Computed values

## KMgInP2 (space group C2/m)
r2SCAN+rVV10 results
me*: 0.22 m_0

## Rb4Y3NpS8 (space group R-3m)
r2SCAN+rVV10 results
me*: 0.58 m_0